crystal	system	functional	remark	min(a_pc, b_pc, c_pc) [angstrom]	intermediate axis length of the pseudocubic unit cell [angstrom]	maximum pseudocubic lattice parameter [angstrom]
tetragonal HfO2:Si,Ce (P42/nmc, 6.25% Si and 6.25% Ce relative to all cations)	stress-free, one quasi-random Hf28Si2Ce2O64 cell	HSE06	not checked against measurements; the tetragonal cell is distorted, and is tetragonal only on average	5.059	5.067	5.279
tetragonal (P42/nmc) HfO2:Al with Al at a cation-site fraction of 6.25% and compensating V_O at an O-site fraction of 1.56%	clamped to the polar phase's (111) plane at +2% biaxial strain, in its own lowest orientation, one quasi-random Hf30Al2O63 cell	PBEsol	not checked against measurements; the tetragonal cell is distorted, and is tetragonal only on average	5.065	5.070	5.225
monoclinic Hf0.25Zr0.75O2 (P21/c) with uncompensated O vacancies on 6.25% of O sites	stress-free, one quasi-random Zr24Hf8O60 cell	PBEsol	not checked against measurements	5.102	5.206	5.258
non-polar orthorhombic (Pbcn) HfO2 with Dy on 6.25% of the cation sites and compensating vacancies on 1.56% of the O sites	stress-free, one quasi-random Hf30Dy2O63 cell	r²SCAN	not checked against measurements	4.947	5.232	5.712
monoclinic HfO2, space group P21/c, with Sn substituted on 3.12% of the cation sublattice	stress-free, one quasi-random Hf31SnO64 cell	HSE06	not checked against measurements	5.127	5.169	5.307
Ba-doped Pbcn HfO2 (3.12 cat.% Ba) with compensating O vacancies on 1.56% of O sites	clamped to the polar phase's (001) plane at -2% biaxial strain, in its own lowest orientation, one quasi-random Hf31BaO63 cell	PBEsol	not checked against measurements	4.920	5.144	5.727
Al,Sc-codoped m-Hf0.5Zr0.5O2 (P21/c), 3.12% Al and 3.12% Sc per cation site, compensating V_O on 1.56% of O sites	stress-free, one quasi-random Hf15Zr15AlScO63 cell	PBEsol	not checked against measurements	5.114	5.176	5.268
Mg-doped monoclinic HfO2 (P21/c) with Mg on 6.25% of cation sites and charge-compensating vacancies on 3.12% of O sites	stress-free, one quasi-random Hf30Mg2O62 cell	HSE06	not checked against measurements	5.130	5.150	5.292